Within PBEsol, a (11-20)-oriented surface of AlCu (P-6m2) (4.1 Å thick) is found to have a surface energy of 1.42 J/m2.
Within SevenNet-0 (machine-learned potential), a (100)-oriented surface of copper germanium telluride (Imm2) (4.3 Å thick) is found to have a surface energy of 0.19 J/m2.
A (11-20)-oriented surface of FePtNi (P3m1) (6.7 Å thick) was studied in LDA (remark: doubtful: it includes the strain energy of another functional's geometry), where its surface energy equals 2.83 J/m2.
A (111)-oriented surface of cuprous oxide (Pn-3m) (7.4 Å thick) was studied in rigid-ion Morse (force field), where its surface energy equals 0.73 J/m2.
Within LDA, a (100)-oriented surface of Ca4Bi2O (I4/mmm) (7.1 Å thick) (remark: doubtful: it includes the strain energy of another functional's geometry) is found to have a surface energy of 1.13 J/m2.
A (11-20)-oriented surface of ordered Mg0.5Hg0.5S (R3m) (4.1 Å thick) was studied in LDA, where its surface energy equals 0.40 J/m2.
Within PBE, a (11-20)-oriented surface of SrCaSTe (R3m) (4.4 Å thick) is found to have a surface energy of 0.48 J/m2.
Within PBE+D3, a (110)-oriented surface of 3C-aluminum nitride (15.5 Å thick) (remark: doubtful: it includes the strain energy of another functional's geometry) is found to have a surface energy of 2.62 J/m2.
Within PET-OMAD-S (machine-learned potential), a (110)-oriented surface of chalcopyrite copper gallium telluride (I-42d) (4.3 Å thick) is found to have a surface energy of 0.34 J/m2.
Within MACE-MPA-0 (machine-learned potential), a (010)-oriented surface of ordered Ga0.4Al0.6P (Cm) (5.8 Å thick) is found to have a surface energy of 0.79 J/m2.
Within PBE, a (11-20)-oriented surface of InGa2PSb2 (P3m1) (6.5 Å thick) is found to have a surface energy of 0.36 J/m2.
Within PET-MAD-S 1.6 (machine-learned potential), a (10-11)-oriented surface of corundum-type indium oxide (9.2 Å thick) is found to have a surface energy of 1.73 J/m2.
Within LDA, the (11-20) surface of MgZnO2 (P3m1) (9.9 Å film) (remark: doubtful: it includes the strain energy of another functional's geometry) is found to have a surface energy of 1.48 J/m2.
The (110) surface of tetragonal BaO2 (I4/mmm) (16.0 Å film) was studied in WC (remark: doubtful: it includes the strain energy of another functional's geometry), where its surface energy equals 0.43 J/m2.
Within MACE-MPA-0 (machine-learned potential), a (010)-oriented surface of silica (Cc) (12.8 Å thick) is found to have a surface energy of 1.69 J/m2. In the lab, SiO2 (amorphous, fused silica) shows a mean surface energy of 0.3 J/m² (approximate, solid-vapour).
A (11-20)-oriented surface of TaNbC (P3m1) (7.8 Å thick) was studied in PBE (remark: doubtful: it includes the strain energy of another functional's geometry), where its surface energy equals 3.27 J/m2.